According to LAK on r²SCAN geometries, magnesium-doped AlSb (F-43m) with a dopant concentration of 2.7×10²⁰ atoms/cm³ (1.56% of the aluminum replaced) (periodic array of neutral dopants, at the undoped r2SCAN+rVV10 lattice, no spin-orbit coupling) (remark: not checked against measurements) has a VBM position above E_F in the charged, jellium-compensated undoped cell with the same hole count of 0.115 eV.